Within HSE06 ΔSCF on r²SCAN+rVV10 geometries, a surface Zn atom (bonded to 3 O, and to Cl of the adsorbate; 1.5 Å below the adsorbate-free surface's top heavy atom) beside intact adsorbed Cl2 on bare amorphous InGaZnO4 (coverage 0.86 per nm²) (remark: its lab check passed, but had no case like this; one small patch, and a learned potential made the glass; partly dissociated, with a bond stretched by over 18%; at best metastable, as a reacted form is lower) is found to have an E_B(Zn 2p3/2) − E_B(substrate Zn 2p3/2) of 0.35 eV.

A surface Zn atom (bonded to 3 O, and to N of the adsorbate; 0.2 Å above the adsorbate-free surface's top heavy atom) beside the adsorbed product of the step SiMe3(NMe2) → SiMe3* + NMe2* on bare wurtzite ZnO(10-10) (coverage 0.75 per nm²) was studied in HSE06 ΔSCF on r²SCAN+rVV10 geometries (remark: its lab check passed, but had no case like this; the product may have lower forms), where its E_B(Zn 2p3/2) − E_B(substrate Zn 2p3/2) equals 0.83 eV.